Simulation summary

- InAl5N6 (P3m1), Ge substituting for In, 1 in 4: PBEsol calculated widest gap near the Fermi level 1.891 eV, calculated gap between filled and empty levels 0.000 eV
- cubic SnSi7 (No. 215), neutral Si-on-Sn antisite (Si_Sn), 32-atom supercell: LDA calculated widest gap near the Fermi level 0.235 eV, calculated gap between filled and empty levels 0.235 eV
- Bi3Sb5S6Se6, freestanding sheet: HSE06 (remark: doubtful) ionization potential 5.73 eV
- hexagonal titanium monosulphide (TiS) (No. 187), (11-20)-oriented surface, 9.6 Å slab: LDA density of states within about 0.2 eV of the Fermi level 0.953 states/eV per atom
- cubic zirconium dodecaboride (ZrB12) (No. 225), (001)-oriented surface, 3.7 Å slab: r2SCAN (remark: doubtful: it includes the strain energy of another functional's geometry) surface energy 3.86 J/m2
- B20 PtAl (P213), (110) surface, 10.3 Å film: PBEsol surface energy 1.98 J/m2
- orthorhombic Ti2CN (No. 65): PET-OMAD-S (machine-learned potential) formation energy -1.50 eV/atom
- orthorhombic Si2CGe (No. 31), (100)-oriented surface, 8.6 Å slab: PBE ionization potential 4.74 eV
- cubic AlB3P4 (No. 215): r2SCAN (remark: doubtful) static dielectric constant 9.5
- monoclinic Ni2GeSi (No. 11): MACE-MPA-0 (machine-learned potential) (remark: without LO-TO splitting) highest zone-center phonon 355 cm-1
- wurtzite zinc monoxide (No. 186): PBE+D3(BJ) formation energy -1.43 eV/atom [experiment: formation enthalpy = -350.5 kJ/mol (hexagonal, 298 K)]
- orthorhombic CoNiB2 (No. 38), C dopant on a B site (C_B) (next to 2 B), dopant: C, 8.33%: PBEsol (remark: doubtful: the average over energy may be far from the value at the Fermi level itself, and can even change the other way) density of states within about 0.4 eV of the Fermi level 0.464 states/eV per atom
- cubic sodium hydride (NaH) (No. 225), (001)-oriented surface, 21.5 Å slab: HSE06@PBE calculated band gap 4.09 eV
- rhombohedral Cd2AsPSe6 (No. 146): r2SCAN+D3(BJ) formation energy -0.36 eV/atom
- hexagonal-diamond germanium (No. 194), (11-20)-oriented surface, H-terminated 10.0 Å slab: PBEsol calculated smallest direct gap 1.220 eV
- tetragonal Si2SnGe (No. 123), (110)-oriented surface, 13.6 Å slab: r2SCAN work function 4.50 eV